DFT results

Crystal, System, Method, Remark, Apparent activation energy relative to the gas-phase reactant [eV], "Change in transition-state energy from the clean surface, with both energies relative to the gas [eV]"
reaction Ru(Me-amd)2(CO)2* → Ru(Me-amd)(CO)2* + Me-amd* on Ru(10-15) precovered with 5.9 Si per nm², "1.69 nm² cell, Me-amd: N,N'-dimethylacetamidinate", rev-vdW-DF2, this method missed its lab check on clean surfaces' barriers, -3.03, 2.50